DFT results

formula & symmetry & case & theory & remark & formation energy [eV per atom] \\
\hline
Lu$_{2}$NBi & No. 129 & - & GGA-PBEsol & - & -1.30 \\
GaLiO$_{2}$ & No. 122 & - & SevenNet-0 (machine-learned potential) & - & -2.05 \\
AgLaZnIn2 & I4mm & - & r2SCAN+rVV10 & - & -0.46 \\
double perovskite Sr2AlTaO6 & Fm-3m & - & GAM & - & -2.58 \\
V$_{2}$Nb$_{4}$CN$_{5}$ & No. 156 & - & HSE & doubtful: it includes the strain energy of another functional's geometry & -1.06 \\
YLu3Ni4Sb4 & P-43m & - & r2SCAN+rVV10 & - & -0.98 \\
CdCaF$_{4}$ & No. 59 & superlattice, 2/2 stacking & PET-MAD-S 1.6 (machine-learned potential) & - & -3.40 \\
Ga$_{3}$PdPt$_{2}$Mg$_{3}$ & No. 189 & - & LDA & doubtful: it includes the strain energy of another functional's geometry & -0.67 \\
MgNbAl4 & F-43m & - & HSE & - & -0.14 \\
Al$_{5}$NiY & No. 123 & - & r2SCAN+rVV10 & - & -0.48 \\
Mo$_{3}$NbTaW & No. 35 & - & HSE & - & -0.08 \\
Pd$_{2}$BaP$_{2}$ & No. 123 & - & r2SCAN-L & - & -0.84 \\
VZr$_{2}$HfN$_{4}$ & No. 187 & - & GGA-PBEsol & - & -1.60 \\
Cu$_{2}$RuTi & No. 123 & - & MACE-MPA-0 (machine-learned potential) & - & -0.21 \\
A15 PdTi$_{3}$ & - & - & LDA & - & -0.40 \\
CaB$_{2}$ZrS$_{3}$O$_{3}$ & No. 1 & - & HSE & - & -2.07 \\
ordered Si$_{0.5}$Ge$_{1.5}$C$_{3}$ & No. 8 & - & r²SCAN & - & 0.87 \\
Sc2MnNi2Sn & P-3m1 & - & AM05 & doubtful: it includes the strain energy of another functional's geometry & -0.34 \\
MnPbF$_{6}$ & No. 166 & - & r²SCAN & - & -2.70 \\
Zn$_{2}$CdMgS$_{4}$ & No. 160 & - & SevenNet-l3i5 (machine-learned potential) & - & -0.90 \\
Nb$_{4}$C$_{2}$SiSn & No. 187 & - & HSE & doubtful: it includes the strain energy of another functional's geometry & -0.61 \\
NiPtMoW & No. 47 & - & LDA & - & -0.14 \\
Co$_{3}$WSi$_{4}$ & No. 146 & - & PET-OMat-S (machine-learned potential) & - & -0.36 \\
Ta$_{2}$Se$_{5}$ & No. 12 & - & r²SCAN & - & -0.53 \\
AlCuNiZr & No. 186 & - & GGA-PBEsol & - & -0.52 \\
Ti$_{2}$WSiC$_{4}$ & No. 156 & - & r²SCAN & - & -0.08 \\
MgPt2Sn & I4/mmm & - & LDA & - & -0.64 \\
PdTi$_{2}$N & No. 194 & - & MS2 & - & -1.20 \\
ordered Sc$_{0.5}$In$_{0.5}$N & No. 141 & - & LDA & - & -1.10 \\
Bi$_{2}$TaHf$_{3}$P$_{2}$ & No. 156 & - & r²SCAN & - & -0.73 \\
Na2TlBiIBr5 & P1 & - & r²SCAN & - & -1.31 \\
InBiF$_{4}$ & No. 15 & - & rMS-RPBEl & doubtful: it includes the strain energy of another functional's geometry & -1.91 \\